Simulation summary

Within PBEsol on HSE06 geometries, a complex of a missing Al atom and Mg substituting for Al in AlN (charge -1, spin 3/2, about Cs symmetry, nucleus: Al with 4 N at 1.86 to 1.89 Å, 5.01 Å from the atom with the most spin, mean of 2 alike) (remark: the isotropic part lacks core polarization) is found to have an isotropic hyperfine parameter a for ²⁷Al of -7.59 MHz and a ²⁷Al anisotropic hyperfine constant b (A∥ = a + 2b) of 0.33 MHz. O diffusion along the coincidence interface of Mo(110) with two sheets of graphene (commensurate 16:22 surface cells, θ = 6.2°, ε(graphene) = -0.1%, -2.6%) was studied in rev-vdW-DF2 (remark: the same calculation in r2SCAN missed its lab check; an idealized interface), where its segregation energy relative to the most stable site in bulk Mo (negative = favourable) equals -2.92 eV. Within RPBE on rescaled r²SCAN geometries, a freestanding 0.29-nm-thick (110)-oriented thin film of Ta₂Si (space group I4/mcm) (slab of 3 atomic layers cleaved to leave Ta 0.75 Å above the underlying Si plane on each face) (remark: the relaxation wasn't fully converged; functionals differ widely on its moments; another spin state competes) is found to have a maximum atomic magnetic moment of 0.13 Bohr magnetons, a minimum atomic magnetic moment m_min (negative when opposite to the largest moment) of 0.00 Bohr magnetons and a sum of local magnetic moments per 4-atom cell of 0.16 Bohr magnetons. Within r²SCAN on HSE06 geometries, Co substituting for Ti in rutile TiO₂ (charge 0, spin 1/2, about C1 symmetry, nucleus: O with 1 Co at 1.89 Å and 2 Ti at 1.92 to 1.98 Å, 1.89 Å from the atom with the most spin, mean of 3 alike) (remark: a lower, rearranged state exists; in a test radical the isotropic part was over 25% off the all-electron value) is found to have an isotropic part of the ¹⁷O hyperfine tensor of -2.74 MHz and a ¹⁷O anisotropic HFCC A_aniso (A∥ = A_iso + 2A_aniso) of 5.70 MHz. Within PBE0-D3(BJ)//ωB97X-D3(BJ), the product complex of the gas-phase ligand exchange Co(acac)2 + Si2H6 → CoH(acac) + CH3C(O)CHC(CH3)OSiH2SiH3 (quartet; acac: acetylacetonate) (remark: not checked against measurements) is found to have a H(298 K) − ΣH(free reactants, 298 K) of 78.5 kJ mol⁻¹. A complex of a missing Ga atom and Ca substituting for Ga in GaN (spin magnetic moments of 1 and 0 μB in charge states +1 and 0, respectively) was studied in r²SCAN (remark: the same atoms are lower as another defect; such values missed their lab check), where its relaxation energy in charge state +1, from the equilibrium geometry of charge state 0 equals 0.38 eV, its dimensionless Huang–Rhys coupling constant S for the defect relaxing in charge state +1 from its charge 0 geometry equals 10, its effective mode energy in charge state +1, one-dimensional +1/0 configuration coordinate equals 26 meV, its relaxation energy in charge state 0, from the equilibrium geometry of charge state +1 equals 0.52 eV, its dimensionless Huang–Rhys coupling constant S for the defect relaxing in charge state 0 from its charge +1 geometry equals 14 and its effective mode energy in charge state 0, one-dimensional +1/0 configuration coordinate equals 31 meV. Within r²SCAN+rVV10, monolayer ZrOF₂ in the NbOI₂ structure (geometry optimization started from a polar phase) (remark: not checked against measurements; it has no polar well; another form is lower than the polar one) is found to have a VBM at Γ relative to the vacuum level above of -7.240 eV and a CBM energy at the Γ point referenced to the top-surface vacuum level of -3.237 eV. Within PBE0-D3(BJ)//ωB97X-D3(BJ), the gas-phase dissociative electron attachment e⁻ + ScPhCl2 → ScPhCl⁻ (rearranged) + Cl (remark: not checked against measurements) is found to have a thermodynamic threshold (T = 0 K) of 4.17 eV.